Simulation summary

We ran RPBE//rev-vdW-DF2 on the reaction H2O2* → OOH* + H* on Rh(111) precovered with 9.9 CO per nm² (1.01 nm² cell) and found that its energy of the transition state relative to the gas-phase reactant is 1.56 eV.

We ran LAK on r2SCAN geometries on an O atom (bonded to 4 In; 2.48 Å from the defect) at an O vacancy (charge 0; the missing O was bonded to 3 In and 1 Zn; nearest metals In at 1.6 Å, Zn at 1.8 Å, In at 2.0 Å, In at 2.9 Å and In at 3.7 Å) in indium zinc oxide (amorphous, 2 In per 1 Zn) (remark: such values missed their lab check; a learned potential made the glass; includes a lasting rearrangement of the glass) and found that its quadrupole coupling C_Q of ¹⁷O is -1.85 MHz.

When the band of the bend of OH bonded to two Zn (the lower in wavenumber of 2 such; one mode per cell) at the reacting site after the step O-H* + O-ZnEt* → (O)2Zn* + C2H6 (earlier: ZnEt2 binds at O-H and loses Et as C2H6) on amorphous InGaZnO4 with 6.9 OH/nm² (1.2 nm² cell) is calculated with GGA-PBEsol (remark: not checked against measurements; one small patch, and a learned potential made the glass; the product may have lower forms; less sure, as it couples to atoms that were held), the infrared intensity (per cell, field normal to the surface) is 2.5 km/mol.

When an O atom (bonded to 1 In and 2 Ga; 3.00 Å from the defect) at interstitial H (charge +1; as a hydroxyl; nearest metals In at 2.6 Å, In at 2.8 Å, In at 2.8 Å, Ga at 3.3 Å and In at 3.6 Å) in indium gallium oxide (amorphous, 2 In per 1 Ga) is calculated with LAK on r2SCAN geometries (remark: such values missed their lab check; a learned potential made the glass), the quadrupole coupling C_Q of ¹⁷O is 4.57 MHz.

When Cl bound to the N vacancy in hafnium nitride [Fm-3m] is calculated with r²SCAN (remark: not checked against measurements; the small cell strains the interstitial, raising its energy), the log10 of the vacancies per host atom needed to trap half of the Cl (100 °C) is -70.1, the log10 of the vacancies per host atom needed to trap half of the Cl (400 °C) is -38.6 and the log10 of the vacancies per host atom needed to trap half of the Cl (800 °C) is -24.0.

When an H atom (neighbours Ga at 1.61 Å (which has 3 O), In at 2.26 Å (5 O); nearest O at 2.65 and 2.67 Å) at an O vacancy holding one H (charge +1; as H on metal; the missing O was bonded to 3 In and 1 Ga; nearest metals Ga at 1.9 Å, In at 2.3 Å, In at 2.6 Å, In at 2.7 Å and Ga at 3.6 Å) in indium gallium oxide (amorphous, 1 In per 1 Ga) is calculated with r²SCAN (remark: such values missed their lab check, which had only other elements; a learned potential made the glass), the quadrupole coupling C_Q of ²H is 0.067 MHz and the field-gradient asymmetry η is 0.16.

We ran PBEsol on r2SCAN geometries on iron diffusion by exchange with a vacancy in TiRu [Pm-3m] (on Ru's site, paired with a vacancy of Ru) (remark: not checked against measurements; an upper bound; activation energies built on it missed their lab check) and found that its migration barrier (in all three dimensions) is 4.21 eV and its top of the highest hop in which the guest moves (above the lowest guest-vacancy pair) is 3.58 eV.

When a gold substitutional on aluminum (Au_Al) in ordered Ga0.25Al0.75P [P-43m] (an ordered alloy) is calculated with r2SCAN with HSE06 band edges, the zero phonon line (electron capture at charge 0) is 1.27 eV, the relaxation energy (electron capture at charge 0) is 0.18 eV, the mean phonon energy (electron capture at charge 0) is 35 meV, the lower bound on the Huang Rhys factor (electron capture at charge 0) is 5.0, the classical barrier to nonradiative capture (electron capture at charge 0) is 1.70 eV and the emission width at 300 K (electron capture at charge 0) is 0.24 eV.